Compound; Space group; Case; Functional; Remark; Net spin moment of the cell [μB]; Largest spin moment on one atom [μB]
ordered WSe₀.₅Te₁.₅; P-6m2; vanadium on the W site (site 1 of 3), 1-in-12 replacement; r2SCAN+rVV10; doubtful; 0.367; 0.615